Within the study of a defect (r2SCAN, against HSE06's band edges, with one trapped carrier's self-interaction removed), a substitutional P impurity at the S site (P$_{S}$) in Zn$_{4}$CdSe$_{4}$S (space group Imm2, no. 44) is found to have a defect formation energy at mid-gap under the most favorable growth conditions of 0.62 eV. An interstitial Ag atom (Ag$_{i}$) in PdSiSe$_{3}$ (space group C2/m, no. 12) was studied in the study of a defect (r2SCAN+rVV10, against HSE06's band edges), where its defect formation energy at mid-gap under the most favorable growth conditions equals 0.83 eV and its interstitial formation energy at mid-gap (elemental reference) equals 0.68 eV. Within the study of a defect (r2SCAN, against HSE06's band edges, with one trapped carrier's self-interaction removed), interstitial Li in clinoenstatite (MgSiO3) (space group P21/c) is found to have a defect formation energy at mid-gap under the most favorable growth conditions of 0.25 eV and an interstitial formation energy at mid-gap (elemental reference) of -1.11 eV. Within the study of a defect (r2SCAN+rVV10, against HSE06's band edges), interstitial F in Sb2Te3 (space group C2/m) is found to have a defect formation energy at mid-gap under the most favorable growth conditions of 0.75 eV and an interstitial formation energy at mid-gap (elemental reference) of -2.52 eV. Within the study of a defect (r2SCAN+rVV10, against HSE06's band edges, with one trapped carrier's self-interaction removed), K on Zn's site in Zn(N3)2 (space group P21/c) is found to have a defect formation energy at mid-gap under the most favorable growth conditions of 0.41 eV. Interstitial N in hexagonal GeSb4Te7 (space group P-3m1) was studied in the study of a defect (r2SCAN+rVV10, against HSE06's band edges), where its defect formation energy at mid-gap under the most favorable growth conditions equals 2.75 eV and its interstitial formation energy at mid-gap (elemental reference) equals 1.72 eV. Within the study of a defect (r2SCAN, against HSE06's band edges), interstitial Be in MgTa2N4 (space group Cmcm) is found to have a defect formation energy at mid-gap under the most favorable growth conditions of -1.41 eV and an interstitial formation energy at mid-gap (elemental reference) of -3.02 eV. A substitutional Ni impurity at the In site (Ni$_{In}$) in In$_{2}$CdSiAs$_{4}$ (space group I$\bar{4}$2m, no. 121) was studied in the study of a defect (r2SCAN+rVV10, against HSE06's band edges), where its defect formation energy at mid-gap under the most favorable growth conditions equals 1.66 eV. Within the study of a defect (r2SCAN+rVV10, against HSE06's band edges), a substitutional P impurity at the S site (P$_{S}$) in Cd$_{3}$HgS$_{4}$ (space group P$\bar{4}$3m, no. 215) is found to have a defect formation energy at mid-gap under the most favorable growth conditions of 1.88 eV. Interstitial H in Ba2SiTe4 (space group P21/m) was studied in the study of a defect (r2SCAN+rVV10, against HSE06's band edges), where its defect formation energy at mid-gap under the most favorable growth conditions equals 1.64 eV. Within the study of a defect (r2SCAN, against HSE06's band edges), Ge on As's site in BeZnSi2As4 (space group I-4) is found to have a defect formation energy at mid-gap under the most favorable growth conditions of 0.63 eV and a ΔH$_{f}$ of the defect at E$_{F}$ = E$_{VBM}$ + E$_{g}$/2 on its energetically preferred site, in its most favorable growth limit of 0.63 eV. Within the study of a defect (r2SCAN, against HSE06's band edges), a substitutional Fe impurity at the In site (Fe$_{In}$) in indium(III) phosphide is found to have a defect formation energy at mid-gap under the most favorable growth conditions of 1.52 eV. A Be vacancy defect (v$_{Be}$) in BeGeAsP (space group Cc, no. 9) was studied in the study of a defect (r2SCAN, against HSE06's band edges), where its defect formation energy at mid-gap under the most favorable growth conditions equals 2.07 eV. A H(i) center in LiRb2AsO4 (space group Cmc2_1, #36) was studied in the study of a defect (r2SCAN, against HSE06's band edges), where its defect formation energy at mid-gap under the most favorable growth conditions equals 1.16 eV. A substitutional Zn impurity at the Se site (Zn$_{Se}$) in Bi$_{3}$Se$_{5}$O$_{14}$F (space group P2$_{1}$, no. 4) was studied in the study of a defect (r2SCAN, against HSE06's band edges), where its defect formation energy at mid-gap under the most favorable growth conditions equals 2.29 eV. Within the study of a defect (r2SCAN, against HSE06's band edges), an interstitial As atom (As$_{i}$) in disilicon dinitride oxide (space group Cmc2$_{1}$, no. 36) is found to have a defect formation energy at mid-gap under the most favorable growth conditions of 5.52 eV and an interstitial formation energy at mid-gap (elemental reference) of 5.52 eV. Within the study of a defect (r2SCAN, against HSE06's band edges), an interstitial N atom (N$_{i}$) in Ca$_{3}$SbBO$_{3}$ (space group P6$_{3}$/mmc, no. 194) is found to have a defect formation energy at mid-gap under the most favorable growth conditions of 2.41 eV and an interstitial formation energy at mid-gap (elemental reference) of 1.15 eV. An interstitial F atom (F$_{i}$) in Cu$_{2}$GeO$_{3}$ (space group Cc, no. 9) was studied in the study of a defect (r2SCAN, against HSE06's band edges), where its defect formation energy at mid-gap under the most favorable growth conditions equals 0.26 eV and its interstitial formation energy at mid-gap (elemental reference) equals -2.50 eV. An interstitial P atom (P$_{i}$) in BiSbTe$_{3}$ (space group R3m, no. 160) was studied in the study of a defect (r2SCAN+rVV10, against HSE06's band edges), where its defect formation energy at mid-gap under the most favorable growth conditions equals 1.62 eV and its interstitial formation energy at mid-gap (elemental reference) equals 1.62 eV. Within the study of a defect (r2SCAN, against HSE06's band edges), an interstitial Cl atom (Cl$_{i}$) in Hg$_{2}$CuBSe$_{4}$ (space group I$\bar{4}$, no. 82) is found to have a defect formation energy at mid-gap under the most favorable growth conditions of 1.90 eV and an interstitial formation energy at mid-gap (elemental reference) of 0.52 eV. Within the study of a defect (r2SCAN+rVV10, against HSE06's band edges, with one trapped carrier's self-interaction removed), a substitutional Na impurity at the Cd site (Na$_{Cd}$) in Cd$_{2}$TeSe (space group P$\bar{4}$m2, no. 115) is found to have a defect formation energy at mid-gap under the most favorable growth conditions of 0.70 eV. Within the study of a defect (r2SCAN+rVV10, against HSE06's band edges), a substitutional Mn impurity at the Ga site (Mn$_{Ga}$) in GaAgTeS (space group Cc, no. 9) is found to have a defect formation energy at mid-gap under the most favorable growth conditions of 0.46 eV. An interstitial C atom (C$_{i}$) in Cd$_{2}$Hg$_{2}$MgTe$_{5}$ (space group I$\bar{4}$m2, no. 119) was studied in the study of a defect (r2SCAN+rVV10, against HSE06's band edges), where its defect formation energy at mid-gap under the most favorable growth conditions equals 4.93 eV and its interstitial formation energy at mid-gap (elemental reference) equals 4.93 eV. Within the study of a defect (r2SCAN+rVV10, against HSE06's band edges), an interstitial I atom (I$_{i}$) in Cd$_{2}$HgTe$_{3}$ (space group Cc, no. 9) is found to have a defect formation energy at mid-gap under the most favorable growth conditions of 2.50 eV and an interstitial formation energy at mid-gap (elemental reference) of 1.44 eV. An interstitial S atom (S$_{i}$) in SnBi$_{12}$O$_{20}$ (space group I23, no. 197) was studied in the study of a defect (r2SCAN, against HSE06's band edges), where its defect formation energy at mid-gap under the most favorable growth conditions equals 2.24 eV and its interstitial formation energy at mid-gap (elemental reference) equals 1.30 eV. Interstitial Co in Cd4Se3S (space group Pmn21) was studied in the study of a defect (r2SCAN, against HSE06's band edges), where its defect formation energy at mid-gap under the most favorable growth conditions equals 1.21 eV and its interstitial formation energy at mid-gap (elemental reference) equals 1.21 eV. An interstitial B atom (B$_{i}$) in Ga$_{2}$CuAgO$_{4}$ (space group P$\bar{6}$m2, no. 187) was studied in the study of a defect (r2SCAN, against HSE06's band edges), where its defect formation energy at mid-gap under the most favorable growth conditions equals 5.28 eV and its interstitial formation energy at mid-gap (elemental reference) equals 0.89 eV. An interstitial Li atom (Li$_{i}$) in Sb$_{8}$Se$_{9}$S$_{3}$ (space group P$\bar{1}$, no. 2) was studied in the study of a defect (r2SCAN+rVV10, against HSE06's band edges), where its defect formation energy at mid-gap under the most favorable growth conditions equals 0.41 eV and its interstitial formation energy at mid-gap (elemental reference) equals -1.70 eV. Within the study of a defect (r2SCAN, against HSE06's band edges), interstitial Ni in Cu2BeSnSe4 (space group I-4) is found to have a defect formation energy at mid-gap under the most favorable growth conditions of 1.59 eV and an interstitial formation energy at mid-gap (elemental reference) of 1.41 eV. Interstitial Pd in Cu2HgSnSe2S2 (space group C2) was studied in the study of a defect (r2SCAN, against HSE06's band edges), where its defect formation energy at mid-gap under the most favorable growth conditions equals 1.52 eV and its interstitial formation energy at mid-gap (elemental reference) equals 0.86 eV. Interstitial Fe in BeCN2 (space group I-4m2) was studied in the study of a defect (r2SCAN, against HSE06's band edges), where its defect formation energy at mid-gap under the most favorable growth conditions equals 4.14 eV and its interstitial formation energy at mid-gap (elemental reference) equals 3.93 eV. Within the study of a defect (r2SCAN+rVV10, against HSE06's band edges), an interstitial Fe atom (Fe$_{i}$) in InZnAgSe$_{3}$ (space group Cm, no. 8) is found to have a defect formation energy at mid-gap under the most favorable growth conditions of 2.19 eV and an interstitial formation energy at mid-gap (elemental reference) of 1.91 eV.